Simulation summary

At the DFT (r2SCAN) level, LiMnAs [P4/nmm] shows a shear elastic modulus of 36 GPa and a Young's modulus of 87 GPa. At the DFT (r2SCAN) level, gallium carbide (Ga7C) [P6_3/mmc] shows a ΔH_f of 0.28 eV/atom. According to r2SCAN+rVV10, NiCoTe3 [P-31m] has a cell volume per atom of 20.5 Å3/atom. According to DFT (r2SCAN), NbFe6Al5 intermetallic [P2/m] has a calculated band-gap energy of 0.00 eV. At the r2SCAN+U level, the ZnMn2(PO4)2·H2O (1 1 0) surface [P2_1/c] shows an ionization potential of 6.45 eV. At the r2SCAN+rVV10 level, tantalum tungsten oxide (Ta2WO7) [P2_1/c] shows a ΔH_f of -2.83 eV/atom. According to DFT (r2SCAN), MgMn7H6 [Fm-3m] has a cell volume per atom of 9.1 Å3/atom. At the DFT (r2SCAN) level, barium manganese oxide (BaMn2O4) [I4_1/a] shows a bulk modulus B of 111 GPa. According to r2SCAN+rVV10, Ba2SrPb2Sn4 intermetallic [C2/m] has a cell volume per atom of 35.0 Å3/atom. According to DFT (r2SCAN), thulium chromium germanide (TmCrGe) [Pnma] has a ΔH_f of -0.63 eV/atom. According to r2SCAN+U, cobalt manganese oxide (Co3MnO4) [Pmn2_1] has a maximum local moment m_max of 3.96 Bohr magnetons, a magnetisation μ_0M of 0.48 T and an energy change from FM to the most stable non-FM ordering of -90 meV per magnetic atom. At the DFT (r2SCAN) level, Ti7WN8 [Fm-3m] shows a ΔH_f of -1.71 eV/atom. At the r2SCAN+rVV10 level, Zr5GaBi2 intermetallic [Cmcm] shows a calculated density of 8.74 g/cm^3, a formation energy ΔE_cp relative to the most competing phases of 44 meV/atom, a cohesion energy of 5.29 eV/atom and a D(E_F) of 0.62 per eV per atom. According to r2SCAN+U, Mg3Fe5Mo4O16 [P-1] (remark: the magnetic order is undecided) has a magnetic moment of 0.36 μB/atom. According to r2SCAN+U, manganese aluminum zirconium oxide (MnAlZrO5) [Cc] (remark: the magnetic order is undecided) has a maximum local moment m_max of 3.50 Bohr magnetons, a magnetisation μ_0M of 0.11 T, a spin polarization ratio at the Fermi energy (absolute value) of 37 % and an energy change from FM to the most stable non-FM ordering of -6 meV per magnetic atom. According to DFT (r2SCAN), strontium copper carbide (SrCuC) [I4/mmm] has a magnetic moment of 0.00 μB/atom.